Simulation summary

According to r2SCAN+rVV10, wurtzite GaN with La on 41.7% of the cation sites (stress-free, one quasi-random Ga28La20N48 cell, single domain) has a clamped-ion piezoelectric constant e33 of -0.96 C/m², an internal-strain part of the piezoelectric constant e33 of 2.22 C/m² and a clamped-ion elastic constant C33 of 281 GPa.

At the r2SCAN+rVV10 level, wurtzite-type GaN with lithium substituted on 12.5% and niobium on 12.5% of the cation sites (zero pressure, one Ga36Li6Nb6N48 SQS, single-domain state) (remark: the gap is narrow, which makes responses unsure; functionals disagree widely) shows a clamped-ion piezoelectric constant e33 of -0.70 C/m² and an internal-strain part of the piezoelectric constant e33 of 0.60 C/m².

According to r2SCAN+rVV10, wurtzite-type GaN with lithium substituted on 12.5% and hafnium on 25% of the cation sites (zero pressure, one Ga30Hf12Li6N48 SQS, single-domain state) has a clamped-ion piezoelectric constant e33 of -0.76 C/m², an internal-strain part of the piezoelectric constant e33 of 3.52 C/m² and a clamped-ion elastic constant C33 of 371 GPa.

According to r2SCAN+rVV10, Hf0.5Zr0.5O2 (polar orthorhombic Pca2₁) doped with Co on 9.38% of the cation sublattice and charge-balanced by vacancies on 4.69% of O sites (at zero stress, single quasirandom Zr15Hf14Co3O61 supercell without domain walls, tensor axes: 1 long axis, 3 along P (P = 0 in fluorite)) has a clamped-ion piezoelectric constant e33 of 0.52 C/m², an internal-strain part of the piezoelectric constant e33 of -1.49 C/m² and a clamped-ion elastic constant C33 of 427 GPa.

According to r2SCAN+rVV10, polar orthorhombic (Pca21) Hf0.5Zr0.5O2 with Lu on 6.25% of the cation sites and compensating vacancies on 1.56% of the O sites ((111) film at -2% biaxial strain, one quasi-random Hf15Zr15Lu2O63 cell, single domain, axis 1 the long one and 3 along the polarization as counted from fluorite) has a clamped-ion piezoelectric constant e33 of 0.61 C/m², an internal-strain part of the piezoelectric constant e33 of -2.34 C/m² and a clamped-ion elastic constant C33 of 455 GPa.

At the r2SCAN+rVV10 level, w-Ga0.75Sc0.25N:Y with Y at 4.17% of cation sites (zero pressure, one Ga34Sc12Y2N48 SQS, single-domain state) shows a clamped-ion piezoelectric constant e33 of -0.86 C/m², an internal-strain part of the piezoelectric constant e33 of 2.57 C/m² and a clamped-ion elastic constant C33 of 367 GPa.

According to r2SCAN+rVV10, w-AlN:B with B at 16.7% of cation sites (zero pressure, one Al40B8N48 SQS, single-domain state) has a clamped-ion piezoelectric constant e33 of -0.47 C/m², an internal-strain part of the piezoelectric constant e33 of 1.66 C/m² and a clamped-ion elastic constant C33 of 517 GPa.

According to r2SCAN+rVV10, wurtzite-type ZnO with sodium substituted on 16.7% and aluminum on 16.7% of the cation sites (zero pressure, one Zn32Na8Al8O48 SQS, single-domain state) has a clamped-ion piezoelectric constant e33 of -0.46 C/m², an internal-strain part of the piezoelectric constant e33 of 1.67 C/m² and a clamped-ion elastic constant C33 of 297 GPa.

At the r2SCAN+rVV10 level, w-ZnO:Mg with Mg at 16.7% of cation sites ((0001) monodomain film, in-plane biaxial strain +1%, a single quasi-random Zn40Mg8O48 configuration) shows a clamped-ion piezoelectric constant e33 of -0.56 C/m², an internal-strain part of the piezoelectric constant e33 of 2.10 C/m² and a clamped-ion elastic constant C33 of 288 GPa.

According to r2SCAN+rVV10, HfO2 (polar orthorhombic Pca2₁) doped with Er on 12.5% of the cation sublattice and charge-balanced by vacancies on 3.12% of O sites (at zero stress, single quasirandom Hf28Er4O62 supercell without domain walls, tensor axes: 1 long axis, 3 along P (P = 0 in fluorite)) has a clamped-ion piezoelectric constant e33 of 0.50 C/m², an internal-strain part of the piezoelectric constant e33 of -1.20 C/m² and a clamped-ion elastic constant C33 of 436 GPa.

According to r2SCAN+rVV10, w-Al0.67Sc0.33N:B with B at 8.33% of cation sites (zero pressure, one Al28Sc16B4N48 SQS, single-domain state) has a clamped-ion piezoelectric constant e33 of -0.44 C/m², an internal-strain part of the piezoelectric constant e33 of 2.59 C/m² and a clamped-ion elastic constant C33 of 374 GPa.

At the r2SCAN+rVV10 level, polar orthorhombic (Pca21) HfO2 with Sn on 6.25% of the cation sites ((001) film at +2% biaxial strain, one quasi-random Hf30Sn2O64 cell, single domain, axis 1 the long one and 3 along the polarization as counted from fluorite) shows a clamped-ion piezoelectric constant e33 of 0.55 C/m², an internal-strain part of the piezoelectric constant e33 of -2.90 C/m² and a clamped-ion elastic constant C33 of 435 GPa.